Simulation summary

O3 W1 [P2] / r2SCAN / formation enthalpy: -2.31 eV per atom [expt.: O3 W1 (P21/c): formation enthalpy -195.2 kcal/mol, or -2.116 eV/atom]
BaMg2Bi2 [Pnma], temperature: 600, bands: hse06, carriers: electrons, doping: 19 / AMSET without the carriers' screening of phonons (r2SCAN's bands fitted to HSE06's, with spin-orbit coupling) / AMSET electron drift mobility at T = 600 K: 38 cm2/V·s / electron drift mobility along the second-best axis at T = 600 K from AMSET: 15 cm2/V·s / Fröhlich scattering fraction for electrons in the impurity-free crystal at 600 K: 96 % / Fröhlich scattering rate for electrons in the pristine material at 600 K: 121.0 per ps / AMSET-calculated mobility at 600 K for an electron concentration of 10¹⁹ cm⁻³: 36 cm2/V·s / electron conductivity σn at 600 K (10¹⁹ electrons/cm³, AMSET): 57 S/cm
LiZn3AlO8H8Br4Cl2 [P1] / r2SCAN+rVV10 / magnetization M: 0.00 Bohr magnetons per atom
Co3 Ge3 Rh1 Sn3 Te6 [R3] / derived from AMSET without the carriers' screening of phonons (r2SCAN's bands fitted to HSE06's, with spin-orbit coupling), and from the phonons' Boltzmann equation (r2SCAN) / ZT at optimal n-type doping (T = 300 K, calculated κL): 0.16
BaMn2VO4(AsO4) [Ibca] / r2SCAN+U / magnetization M: 0.00 Bohr magnetons per atom
Ir1 P1 Te1 [Pca2_1] / r2SCAN / formation enthalpy: -0.58 eV per atom
Mn1 S2 Zn1(001) surface [P-4m2] / r2SCAN / γ_surf: 0.72 J/m2
Zn2Si2SbAs3 [C2] / r2SCAN / phononic thermal conductivity κph parallel to the crystallographic a axis at 300 K from the BTE at the r2SCAN level: 16.42 W m-1 K-1 / r2SCAN lattice thermal conductivity κL in the b direction at 300 K from the phonon Boltzmann equation: 15.81 W m-1 K-1 / κph ∥ c (300 K, BTE, r2SCAN): 17.38 W m-1 K-1 / Λ50 at 300 K (phonon BTE, r2SCAN): 229.7 nm / average lattice thermal conductivity κL at 300 K without isotope scattering (Boltzmann transport equation, r2SCAN): 17.08 W m-1 K-1 / four-phonon scattering fraction for heat-carrying modes at 300 K from the Boltzmann transport equation with r2SCAN: 9.6 %
MnPdO4 [P2/c] / HSE06, on the structure from r2SCAN+U, of the electrons alone, at long wavelengths / refractive index n (HSE06): 3.103 / HSE06 birefringence: 0.197
B1 Cd1 Li1 Se3 [Cc] / r2SCAN / electronic part of the relative permittivity at the r²SCAN level: 5.95
S2 Te1 [R-3m] / r2SCAN+D4 / atomic volume: 25.1 A^3/atom
tolovkite (IrSbS) [P2_13], (100) surface / r2SCAN+rVV10 / VBM depth below vacuum: 5.15 eV
Bi1 Ga1 H2 Hf1 Ti5(100) surface [P4/mmm] / PBEsol / γ_surf: 1.58 J/m2
NbW4Ge2Si8 [I4/mmm] / PBEsol / magnetization M: 0.00 Bohr magnetons per atom
Fe5 Mn1 Ti1 V1 [P4/mmm] / r2SCAN / magnetization M: 1.35 Bohr magnetons per atom
Co3 O8 Ti1(010) surface [Immm] / r2SCAN / E_vac − EF: 7.14 eV